According to r2SCAN, the 21 non-hydroxyl O atoms (those within 4 Å of the defect) at an O vacancy holding two H (charge +2; as one H on metal and a hydroxyl; the missing O was bonded to 3 Ga; nearest metals Ga at 1.6 Å, Ga at 2.6 Å, Ga at 3.0 Å, Ga at 3.3 Å and Ga at 3.3 Å) in non-crystalline Ga-Zn oxide of metal composition Ga:Zn = 5:1 (remark: not checked against measurements; a learned potential made the glass; without the cell's charged background, about 0.2 eV higher per unit of positive charge) has an average initial-state O 1s BE shift vs. the same atoms in the defect-free cell of 0.25 eV.
At the HSE06 ΔSCF on r2SCAN+rVV10 geometries level, an I atom (bonded to 2 Zn of the surface) of reacted SiH2I2 (split into H2ISi (on O and Zn) and I (on Zn)) on wurtzite (B4) ZnO with a bare (10-10) surface (surface coverage 0.75 nm⁻²) (remark: not checked against measurements; other products may be lower) shows an I 3d5/2 BE shift (reference: I attached to Si in SiH2I2 vapor) of -1.69 eV.
At the r2SCAN+rVV10//rev-vdW-DF2 level, the reaction cyclo[CCCCHCH]* → CCHCHCC* on Si/Ti-terminated Ti5Si3(0001) (remark: the same calculation in rev-vdW-DF2 missed its lab check; run without spin, with rev-vdW-DF2's change with spin added; the program warned about an electronic state) shows a forward activation barrier from the adsorbed reactant of 1.45 eV.
According to PBEsol, the band of the antisymmetric Si-C stretch of CH3 bonded to Si (mixed with the rock of CH3 bonded to Si; N-Si stretch of Si bonded to three C and N; the higher in wavenumber of 2 such; one mode per cell) at the reacting site after the step SiMe3Cl → SiMe3* + Cl* on bare TiN(100) surface (1.2 nm² surface cell) (remark: the product may have lower forms) has an average length of the stretching bonds of 1.889 angstrom.
At the r2SCAN+rVV10 level, NH2 on a 2×2 GaAs(100) surface terminated in As dimers, one H per dimer (non-dissociative adsorption, θ = 0.78 nm⁻²) (remark: a self-trapped state could be lower; the gap nearly closes, so it's sensitive to the cell and method; at best metastable, as a reacted form is lower in r2SCAN+rVV10) shows a min. d(N–Ga), adsorbate N to surface Ga of 2.12 angstrom and a largest change in d(N–H) from the free to the adsorbed molecule of -0.006 angstrom.
At the r2SCAN+rVV10//rev-vdW-DF2 level, the elementary step Si2Cl6* → SiCl2SiCl3* + Cl* on the Si termination of tetragonal MoSi2(112) at 4.8 nm⁻² Br precoverage (supercell area of 1.24 nm²) (remark: the same calculation in rev-vdW-DF2 missed its lab check on clean surfaces' barriers; the surface itself rearranges; the layer rearranges into a higher form than its reference, and a lower one may exist; the saddle is mainly another motion than the bond's breaking) shows a forward activation barrier from the adsorbed reactant of 1.77 eV and an apparent activation energy relative to the gas-phase reactant of 1.35 eV.
According to r2SCAN on r2SCAN+rVV10 geometries, the reaction Sr-O + H2 → Sr-H + H-O of one molecule with one Sr-O bond in amorphous SrTiO3 (at one 2.36 Å bond picked as typical, with the attacked Sr bonded to 8 O, and the leaving O to 1 Ti and 3 Sr at angles of 102°, 110° and 118° to the bond) (remark: barely checked against measurements; a learned potential made the glass; other bonds change too; probably about 0.2 eV too low, to judge by coupled cluster on molecules; the search is unsure in glasses with a metal; reducing the cations instead may be far more favourable; includes the molecule's move from another atom, where it may react more easily; the attacked bond doesn't fully break) has an activation energy relative to the molecule's lowest-energy state next to the bond of 1.64 eV.
According to G0W0@ωB97X-D3(BJ)//ωB97X-D3(BJ), gaseous Fe(acac) (name: (acetylacetonato)iron) (remark: not checked against measurements; a ground state's spin is unsure) has a BE of occupied level 25 (levels counted from the highest, degeneracies grouped) of 15.5 eV, a BE of occupied level 26 (levels counted from the highest, degeneracies grouped) of 16.4 eV, a BE of occupied level 27 (levels counted from the highest, degeneracies grouped) of 16.5 eV, a BE of occupied level 28 (levels counted from the highest, degeneracies grouped) of 16.6 eV, a BE of occupied level 29 (levels counted from the highest, degeneracies grouped) of 17.0 eV and a BE of occupied level 30 (levels counted from the highest, degeneracies grouped) of 18.0 eV.
At the HSE06-D3(BJ)//r2SCAN+rVV10 level, the ligand transfer F* + Zn(CH3)2 → CH3* + ZnF(CH3), which hands CH3 to a top Al atom (originally bonded to 4 F and 2 O) on amorphous AlOF (a-AlOF) (1.39 nm² supercell) (remark: r2SCAN+rVV10 missed its lab check on barriers; a higher saddle may lie on the way; a lower path may exist; one site of one small amorphous model; the barrier may be largely the molecule's release from another site; the starting site has a lower form) shows an activation energy from the adsorbed state of 1.15 eV, a transition state energy with respect to the separated reactants of 0.42 eV and a backward barrier from the adsorbed product state of 1.04 eV.
According to r2SCAN, the Zn_Hf defect in hafnon (hafnium silicate) (M_tot = 0 μ_B at q = 0, M_tot = 1 μ_B at q = -1, metastable state at q = -1) (remark: the spin is unsure; one charge is never the lowest (negative U); less sure for a partly filled level; such values missed their lab check) has a structural relaxation energy of the q = -1 state from the atomic positions of the q = 0 state of 4.63 eV.
According to DD-PBE0 on HSE06 geometries, a Ta_Hf-La_Hf pair in ferroelectric orthorhombic hafnium oxide (charge -1, spin 1/2, about C1 symmetry, nucleus: Hf with 7 O at 2.04 to 2.23 Å, 3.5 Å from the atom with the most spin) (remark: the electron may be partly the host's own) has an atomic spin population (Voronoi partitioning) of 0.005 electrons.
According to HSE06, V_O near the orthorhombic HfO2(100)/amorphous Al2O3 interface (at a depth of 3.9 Å in amorphous Al2O3 from interface 2, 3-fold coordinated by Al) (remark: one site in one model) has a M_tot (spin) for charge state +1 of 1 μB, a shortest distance between Al atoms on opposite sides of the vacancy, charge state +1 of 2.83 angstrom and a maximum on-site spin moment from Hirshfeld partitioning, on Al, charge state +1 of 0.20 μB.
At the TASK on r2SCAN geometries level, Se-doped AlSb (F-43m, 5.4×10²⁰ cm⁻³, 3.12% of Sb sites substituted) (without spin-orbit coupling, r2SCAN+rVV10 cell size and shape kept as before doping, periodically spaced neutral dopants) (remark: not checked against measurements; its carriers are neither clearly free nor bound; the conduction band edge is ill-defined) shows a shift of the lowest split CBM level upon doping of -0.138 eV, a fraction of conduction-band-edge spectral weight in the lowest of the split levels of 56 %, a doping-induced shift of the second-lowest level of the split conduction band edge of 0.071 eV and a spectral weight of the second-lowest sublevel of the split CBM of 40 %.
According to HSE06 ΔSCF on r2SCAN geometries, Hf on Y's site next to interstitial O in cubic Y2O3 in Ia-3 (charge -1, on the Y site with 6 O at 2.25 to 2.33 Å, atom: Y with 7 O at 2.24 to 2.46 Å, 2.3 Å from the defect) (remark: such values missed their lab check, which had only other elements) has an Y 3d core-level shift relative to the same site in the perfect crystal of -0.36 eV and an Y 3d binding energy minus its site-averaged value in the defect-free lattice of -0.39 eV.
At the r2SCAN+rVV10 level, In-doped wurtzite GaN with In on 8.33% of cation sites ((0001)-oriented film at -1% epitaxial strain, biaxial, one Ga44In4N48 special quasirandom structure, uniform switching through the hexagonal layered (h-BN-type) phase) shows a mean anion travel with respect to the cation sublattice of 1.318 angstrom and an effective charge of an anion over its travel of -2.94 e.
According to LAK on r2SCAN geometries, an O atom (bonded to 1 In and 2 Ga; 2.31 Å from the defect) at an O vacancy (charge +2; the missing O was bonded to 3 In and 1 Ga; nearest metals In at 2.4 Å, Ga at 2.5 Å, In at 2.5 Å, In at 2.6 Å and Ga at 3.3 Å) in non-crystalline In-Ga oxide of metal composition In:Ga = 2:1 (remark: such values missed their lab check; a learned potential made the glass; includes a lasting rearrangement of the glass; the sign means little, as η is near 1) has a ¹⁷O quadrupole coupling constant (C_Q) of -3.63 MHz.
According to rev-vdW-DF2//r2SCAN+rVV10, the etch step (*Ge)SiH2Cl + H2O(g) → *GeH + SiH2Cl(OH)(g) (H2O breaking the last Si-Ge back bond) on H-terminated Ge(111) (one H per surface Ge atom) (cell area 1.25 nm²) (remark: not checked against measurements) has an adsorption energy ΔE_ads of the unreacted species (more negative = more strongly bound) of -0.18 eV, a reaction energy ΔEr (free reactants → free products) of -0.43 eV, a reaction energy before product desorption (relative to isolated reactants) of -0.65 eV and an E_des of the gaseous product of 0.22 eV.
According to PBEsol, the band of the O-H stretch of hydrogen-bonded OH bonded to Si (the higher in wavenumber of 2 such; one mode per cell) at the reacting site after the step O-H* + SiMe3(OEt) → O-SiMe2(OEt)* + CH4 on Q³ α-cristobalite SiO2(101) surface (4.9 SiOH nm⁻²) (1.6 nm² surface cell) (remark: such values missed their lab check in r2SCAN+rVV10; the product may have lower forms) has a vibrational frequency in the harmonic approximation of 3415 1/cm.
According to r2SCAN+rVV10, a 5-atom Mg cluster on Pt(111) (unreacted with the surface) (remark: this method missed its lab check; the program warned about an electronic state) has a relative energy of the upright or heaped isomer with respect to the flat-lying isomer of 1.72 eV.
According to DD-PBE0 on HSE06 geometries, C on O's site next to Si on Al's site in α-Al2O3 in R-3c (charge 0, spin 1/2, about C1 symmetry, nucleus: C with 1 Si at 1.80 Å and 3 Al at 1.92 to 2.04 Å, part of the defect and with the most spin) has a carbon-13 contact hyperfine coupling of 39.8 MHz, a ¹³C anisotropic hyperfine parameter b (A∥ = a + 2b) of 66.2 MHz and an atomic spin population (Voronoi partitioning) of 0.743 electrons.
According to harmonic transition-state theory on rev-vdW-DF2, the reaction Rh(acac)(cod)* → Rh(acac)* + cod* on Rh(111) precovered with 0.6 acac per nm² (1.57 nm² cell, acac: acetylacetonate, cod: 1,5-cyclooctadiene) (remark: this method missed its lab check on clean surfaces' barriers; DFT didn't follow the whole path; may be too fast, as any rise to the separated fragments isn't counted) has a log10 of the forward rate constant in s⁻¹ at 200 °C of -4.4, a log10 of the forward rate constant in s⁻¹ at 300 °C of -1.0, a log10 of the forward rate constant in s⁻¹ at 400 °C of 1.4 and a log10 of the reactive sticking probability at 300 °C, assuming no blocking by the layer of 0.0.
At the r2SCAN ΔSCF on r2SCAN+rVV10 geometries level, a Si atom (bonded to 2 N and 2 C) of intact adsorbed SiMe2(NMe2)2 on bare β-Ga2O3(010) (coverage 0.73 per nm²) (remark: not checked against measurements; the surface is metastable, as it has a lower form; at best metastable, as a reacted form is lower) shows a Si 2p3/2 core-level shift relative to Si bonded to 2 N and 2 C in gas-phase SiMe2(NMe2)2 of 2.12 eV, an initial-state part of the Si 2p3/2 shift (relative to Si bonded to 2 N and 2 C in gaseous SiMe2(NMe2)2) of 3.18 eV and a final-state (screening) part of the Si 2p3/2 shift (relative to Si bonded to 2 N and 2 C in gaseous SiMe2(NMe2)2) of -1.06 eV.
According to ωB97M-V/SMD//B3LYP-D4 with no outer waters, the aqueous conversion of [Sn(C3H2O4)(OH)]⁻ (distorted trigonal pyramidal, singlet, ligand bound by 2 carboxyl O) to [Sn(C3H2O4)(OH)(H2O)]⁻ (trigonal pyramidal, singlet, ligand bound by 1 carboxyl O) (balanced by liquid water; ligand, in any protonation state: malonate) (remark: not checked against measurements) has a standard Gibbs energy difference (products − reactants) at 25 °C of 28.2 kJ mol⁻¹.
At the r2SCAN+rVV10 with HSE06 band edges level, Pb on Mo's site in 3R-MoS2 in R3m (remark: spin-orbit coupling matters here, and is left out) shows an ε(0/-) − Ev of 0.41 eV, an Ec − ε(0/-) of 1.02 eV, an ε(-/2-) − Ev of 0.89 eV and an Ec − ε(-/2-) of 0.53 eV.